Computed values

## trigonal Ni₂Al₃ (P3̄m1), migration of the He interstitial, rate-limiting saddle for diffusion confined to the (001) plane, He bonded to 2 Al and 2 Ni, with host Al atoms pushed off their ideal sites
r2SCAN meta-GGA results
shortest He-Al distance: 1.82 Å
shortest He-Ni distance: 2.08 Å
distance of He from the nearest ideal Al site (a vacated one): 1.14 Å
length of He's hop: 4.00 Å